| compound | symmetry | system | method | result |
|---|---|---|---|---|
| orthorhombic Rh3V2 | Immm | at a pressure of 16 GPa | GGA-PBEsol | density of states within about 0.2 eV of the Fermi level 1.014 states/eV per atom |
| tetragonal Cu2Zr2Si2AsP | P4mm | - | GGA-PBEsol | density of states within about 0.2 eV of the Fermi level 0.175 states/eV per atom; shear modulus (Hill average) 91.75 GPa; Young's modulus (Hill average) 227.5 GPa; elastic constant C11 276.1 GPa; elastic constant C12 91.17 GPa; elastic constant C13 95.28 GPa |
| tetragonal ordered Ga0.5Al0.5N | P4/nmm | shear strain of +3% between the [110] and [001] directions | PET-MAD-S 1.6 (machine-learned potential) | energy relative to the unstrained cell 6.371 meV/atom; shear stress 7.705 GPa |
| orthorhombic TaHf3C4 | Pmmm | - | r2SCAN meta-GGA | bulk modulus 276 GPa |